DFT results

According to PBE, YSc₂GaN₄ [C2/m, No. 12] has an effective mass of electrons of 0.32 mₑ.

According to PBE, NaLaTi2O6 [P4/mmm] (on the lattice of NaLaZr2O6) (remark: doubtful) has an effective mass of electrons of 0.75 mₑ.